HSE06 predicts that a nearest-neighbor H(i)–V(Al) pair in wurtzite aluminum nitride [P6_3mc] (charge -1, spin 1/2, about Cs symmetry, nucleus: N with 3 Al at 1.80 to 1.82 Å, 3.36 Å from the atom with the most spin, mean of 2 alike) has a ¹⁴N A-tensor eigenvalue of smallest magnitude of 2.37 MHz, a nitrogen-14 hyperfine interaction tensor eigenvalue with the middle absolute value of 2.40 MHz, a largest-magnitude principal value of the ¹⁴N hyperfine tensor of 9.87 MHz and a core-polarization contribution to the ¹⁴N isotropic hyperfine coupling constant of -2.37 MHz. a mean-field microkinetic model on r2SCAN+rVV10//rev-vdW-DF2 (worse than guessing on published processes) predicts that thermal ALD of TiAl on Al-terminated γ-TiAl(110) from TiCl4, then Al(CH3)2Cl, then H2 (doses: 10 Pa for 2 s then 100 Pa for 10 s then 100 Pa for 10 s, with 5 s purges) (remark: this model missed its lab check; saturation is unsure, as dense layers rebuild the surface; the slab's lower magnetic state isn't used; no growth of TiAl, with solid TiC favoured; that may be false, as this functional puts deposition too far uphill) has a net Al deposition per ALD cycle at 100 °C of 0.00 atoms/nm² and a net Ti deposition per ALD cycle at 100 °C of 0.00 atoms/nm². rev-vdW-DF2 gives CCCHCC* → CHCC* + C2* on Al/Rh-terminated RhAl(110) a TS bond distance of the cleaving C–C bond of 2.00 Å, a magnitude of the TS imaginary frequency with the slab atoms held fixed of 454 cm-1, a net Bader charge on the adsorbate in the activated complex of -2.47 e and a zero-point energy correction to the forward activation energy of -0.05 eV. transition-state theory on r2SCAN+rVV10 gives the reaction Mo(PhEt)2 → C16H19Mo* + H* (by C-H scission, on the surface's metal atoms; Mo(PhEt)2 = bis(ethylbenzene)molybdenum) on clean TiN(100) (1.16 nm² cell, gas at 10 Pa) (remark: this method missed its lab check on sticking probabilities; crowded by its periodic images) an activation energy for reaction out of the adsorbed state from the Arrhenius equation at 250 °C of 1.05 eV, a log₁₀ of the Arrhenius prefactor for the surface reaction starting from the adsorbed state, in s⁻¹, at 250 °C of 12.4 and a log10(k/s⁻¹) from the adsorbed state at 250 °C of 2.2. PBEsol gives Zn on the Ru site at the Σ3 (112)[1-10] symmetric tilt grain boundary of CsCl-type RuAl (1.15 solute atoms per nm²) (remark: not checked against measurements) a most-stable-site segregation energy, bulk RuAl same-site reference, negative when bound of -0.37 eV. r2SCAN-D4//ωB97X-D3(BJ) predicts that gaseous Mo(O)Me (name: methyloxomolybdenum) (remark: not checked against measurements) has a vertical ionization energy of 7.80 eV, an ionization energy (adiabatic) of 7.59 eV and a vertical first electron affinity of 0.82 eV. B2GP-PLYP-D3(BJ)//ωB97X-D3(BJ) predicts that the gas-phase dissociative electron attachment e⁻ + Ti(allyl)Cl3 → TiCl3 + allyl⁻ (remark: not checked against measurements) has an Eth (thermochemical, 0 K) of 1.57 eV. harmonic transition-state theory on RPBE//rev-vdW-DF2 predicts that the reaction MoH2(Cp)* → MoH(Cp)* + H* on Mo(111) has a log10 kf(200 °C) in s⁻¹ of 11.8, a log10 kf(300 °C) in s⁻¹ of 12.1, a log10 kf(400 °C) in s⁻¹ of 12.3 and a log10 of the reverse rate coefficient in s⁻¹ per surface site at 300 °C, for unit coverages of the reacting species of 10.3.